Calculated properties

## aqueous [Co(H2NSO3)(H2O)5]⁺, octahedral, quartet, ligand bound by 1 amide N; ligand, in any protonation state: sulfamate
B3LYP-D4/C-PCM with no outer waters results
bond length from Co to the ligand's amide N: 2.218 Å
Co–OH2 bond length: 2.121 angstrom